{"compound": "strontium hafnium titanium oxide Sr2HfTiO6", "space_group": "I4/m, #87", "system": "(100) surface plane, thickness t = 5.6 Å", "method": "PBE+U", "remark": "doubtful: it includes the strain energy of another functional's geometry", "surface energy [J/m²]": 1.07}
{"compound": "wurtzite MgTe", "space_group": "P63mc", "system": "(11-20) surface, 13.8 Å film", "method": "PBE+D3(BJ)", "remark": "doubtful: it includes the strain energy of another functional's geometry", "surface energy [J/m²]": 0.44}